r2SCAN run on Ca4InGa (space group No. 15) finished: ρλ product along the least favorable axis = 97.4 ×10⁻¹⁶ Ω m², spin polarization of the current = -9 %
r2SCAN run on Nb4V3Rh (space group P4/mmm) finished: ρλ product along the least favorable axis = 15.3 ×10⁻¹⁶ Ω m²
r2SCAN run on Sc2CrFe3 (space group No. 194) finished: ρλ product along the least favorable axis = 20.3 ×10⁻¹⁶ Ω m², spin polarization of the current = 54 %
r2SCAN run on MnNiPtAl (space group No. 119) finished: ρλ product along the least favorable axis = 15.7 ×10⁻¹⁶ Ω m², spin polarization of the current = 47 %
r2SCAN run on TaAgAl2 (space group No. 123) finished: ρλ product along the least favorable axis = 19.8 ×10⁻¹⁶ Ω m²
r2SCAN run on CaGaGe (space group Pnma) finished: ρλ product along the least favorable axis = 55.7 ×10⁻¹⁶ Ω m²
r2SCAN run on Y4Zn2S (space group No. 12) finished: ρλ product along the least favorable axis = 141 ×10⁻¹⁶ Ω m²
r2SCAN run on Fe3Co2 (space group No. 123) finished: ρλ product along the least favorable axis = 13.4 ×10⁻¹⁶ Ω m², spin polarization of the current = 89 %
r2SCAN run on V3Ru4Ge (space group No. 166) finished: ρλ product along the least favorable axis = 24.5 ×10⁻¹⁶ Ω m², spin polarization of the current = 32 %
r2SCAN+rVV10 run on Ba4ZnBi4 (space group No. 137) finished: ρλ product along the least favorable axis = 36.7 ×10⁻¹⁶ Ω m²
r2SCAN run on VAgAu4 (space group Pmmm) finished: ρλ product along the least favorable axis = 18.9 ×10⁻¹⁶ Ω m²
r2SCAN run on Sr2Ag3Zn5 (space group No. 115) finished: ρλ product along the least favorable axis = 24.1 ×10⁻¹⁶ Ω m²
r2SCAN run on Hf2Ti3In3 (space group No. 71) finished: ρλ product along the least favorable axis = 41.6 ×10⁻¹⁶ Ω m²
r2SCAN+U run on NaAc2MnO6 (space group P21/c) finished: ρλ product along the least favorable axis = 82.8 ×10⁻¹⁶ Ω m², spin polarization of the current = 100 %
r2SCAN run on Sc4Ni5Zn (space group No. 123) finished: ρλ product along the least favorable axis = 12.7 ×10⁻¹⁶ Ω m²
r2SCAN run on Mg2Ru2SnGe (space group P4mm) finished: ρλ product along the least favorable axis = 137 ×10⁻¹⁶ Ω m²